First-principles data

According to r2SCAN+rVV10, Sr-doped polar orthorhombic Hf$_{0.5}$Zr$_{0.5}$O$_{2}$ (Pca2₁) with Sr on 3.12% of cation sites and charge-compensating vacancies on 1.56% of O sites ((001) film at 0% biaxial strain, one quasi-random Zr16Hf15SrO63 cell, uniform polarization reversal with the polar and spacer layers swapping roles) (remark: this method missed its lab check; real films switch at far lower fields) has an intrinsic coercive field from the path's steepest slope (forward) of 11.3 MV/cm and an intrinsic coercive field from the path's steepest slope (backward) of 10.0 MV/cm.
According to DFT (r2SCAN), the $\mathrm{B_{Al}}$-$\mathrm{Ca_{Al}}$ associate in wurtzite AlN (space group P6$_{3}$mc) (charge 0, Cs symmetry, local vibrational mode: the highest of 2, mainly a stretch of N-B) has an isotope shift of the harmonic wavenumber (¹⁰B in place of ¹¹B at the defect's B) of 33.7 cm-1 and an isotope shift of the harmonic wavenumber (¹⁵N in place of ¹⁴N at an N 1.44 Å from the defect's B) of -13.7 cm-1.
According to PBEsol on HSE06 geometries, the $\mathrm{Fe_{Ga}}$-$\mathrm{N_{i}}$ associate in α-GaN (charge +1, spin 5/2, about C1 symmetry) (remark: a state with opposed spins is lower; not HSE06's ground state) has a net spin on all the Fe atoms of 3.23 electrons, a net spin on all the Ga atoms of 0.21 electrons and a net spin on all the N atoms of 1.55 electrons.
According to r2SCAN+rVV10, Ca-doped wurtzite Zn$_{0.67}$Mg$_{0.33}$O with Ca on 8.33% of cation sites (stress-free, one quasi-random Zn28Mg16Ca4O48 cell, uniform polarization reversal through the layered hexagonal structure) has a mean travel of the anions relative to the cations of 1.158 Å and an effective charge of an anion over its travel of -2.01 e.
According to ωB97M-V//ωB97X-D3(BJ), the gas-phase abstraction W((CH3)3CN)2(N(CH3)2)2 + OH → W(CH3C(CH2)(CH3)N)((CH3)3CN)(N(CH3)2)2 + H2O (remark: this method missed its lab check on transition metals' reaction enthalpies) has a reaction enthalpy at 298 K of -59.2 kJ/mol, a Gibbs energy of reaction at 100 °C and 1 bar of -67.5 kJ/mol, a Gibbs energy of reaction at 200 °C and 1 bar of -70.0 kJ/mol, a Gibbs energy of reaction at 300 °C and 1 bar of -72.5 kJ/mol and a Gibbs energy of reaction at 400 °C and 1 bar of -75.0 kJ/mol.
According to DD-PBE0 on HSE06 geometries, the $\mathrm{C_{As}}$-$\mathrm{Ga_{As}}$ associate in ZB AsGa (charge 0, spin 1/2, about Cs symmetry, nucleus: As with 4 Ga at 2.45 to 2.47 Å, 4.02 Å from the atom with the most spin, mean of 2 alike) (remark: probably depends on the cell's size; the sign means little, as η is near 1) has a quadrupole coupling eQVzz/h of ⁷⁵As of 16.6 MHz.
According to DD-RSH-CAM, the $\mathrm{Pd_{Mg}}$ defect in ordered Mg$_{0.125}$Zn$_{0.875}$Se (space group F$\bar{4}$3m) (an ordered alloy) (remark: less sure for a partly filled d or f shell) has a transition level above valence band (+1/0) of 0.61 eV, a transition level below conduction band (+1/0) of 2.59 eV, a transition level above valence band (0/-1) of 1.67 eV and a transition level below conduction band (0/-1) of 1.53 eV.
According to DD-r2SCAN, the $\mathrm{Ni_{i}}$ defect in α-Al$_{2}$O$_{3}$ (net spin 2 μB at charge +2 and 1 μB at charge +1) has a transition level above valence band (+2/+1) of 6.02 eV and a transition level below conduction band (+2/+1) of 4.13 eV.